DFT results

## ordered Pb<sub>3</sub>Ge<sub>2</sub>Se<sub>2</sub>Te<sub>0.5</sub>S<sub>2.5</sub> [Pm]
PET-MAD-S 1.6 (machine-learned potential) results
lowest optical phonon at the zone centre (negative if imaginary): -44.47 cm⁻¹

## TiFePd<sub>2</sub> [I4/mmm]
HSEsol results
computed band gap: 0.0 eV